[DFT (PBEsol)] Al2SiSe (I-42d, tetragonal), (1 1 0)-oriented surface, 10.1 Å film: ionisation energy = 5.14 eV
[HSE06 hybrid DFT] ordered In0.8Al0.2P (I-4m2, tetragonal), (1 0 0)-oriented surface, 4.1 Å film: ionisation energy = 5.87 eV
[r2SCAN meta-GGA] ordered AlP0.5As0.5 (I-42d, tetragonal), (1 1 0)-oriented surface, 3.9 Å film: ionisation energy = 6.14 eV
[r2SCAN meta-GGA] YbBr2 (Pbcn), (110) surface, 10.1 Å film: ionisation energy = 3.48 eV
[r2SCAN meta-GGA] cesium magnesium thallium telluride (CsMgTlTe2) (C2/m, monoclinic), (0 1 0)-oriented surface, 7.0 Å film: ionisation energy = 4.20 eV
[OFR2] Ga3N2P (C2, monoclinic), (1 0 0)-oriented surface, 15.2 Å film: ionisation energy = 5.48 eV
[DFT (PBEsol)] Ca4GeS5, (100) surface slab, about 9 Å thick (on the ordered crystal's own axes), with Zn for the outermost Ca: ionisation energy = 5.43 eV
[vdW-DF-cx] indium zirconium telluride (In2ZrTe3) (C2/m, monoclinic), (0 1 0)-oriented surface, 12.8 Å film: ionisation energy = 4.63 eV
[DFT (PBEsol)] cesium sodium scandium hydride (Cs2NaScH6), (110) surface slab, about 9 Å thick, with Br for the outermost H: ionisation energy = 4.76 eV
[BLYP] titanium manganese oxide (TiMnO4) (I-4m2, tetragonal), (1 0 0)-oriented surface, 7.4 Å film: ionisation energy = 6.12 eV
[DFT-LDA] In5P2AsSb2 (Imm2, orthorhombic), (1 0 0)-oriented surface, 4.4 Å film: ionisation energy = 5.26 eV
[DFT-LDA] PbSnSSe (R3m, rhombohedral), (11-20)-oriented surface, 10.5 Å film (remark: doubtful: the cells may differ in a second way, such as a distortion that only some of them made, so their differences needn't come from the stated change): ionisation energy = 4.62 eV
[HSE06 hybrid DFT] VBiO3 (Pnma), (100) surface, 5.6 Å film (remark: doubtful: this k-mesh is coarse for a metal): ionisation energy = 4.27 eV
[HISS] potassium silver gold sulfide (K2AgAuS2) (C2/m, monoclinic), (0 1 0)-oriented surface, 9.5 Å film: ionisation energy = 5.33 eV
[DFT (PBEsol)] Y2NiF8 (C2/m), (110) surface, 5.5 Å film: ionisation energy = 4.70 eV
[DFT-LDA] potassium lithium zinc telluride (KLiZnTe2) (C2/m, monoclinic), (1 0 0)-oriented surface, 12.0 Å film: ionisation energy = 4.18 eV